Calculations on chromium niobium carbide (Cr5NbC6) (Pmmm, #47) with PBEsol yield a volume of 8.8 Å³ per atom.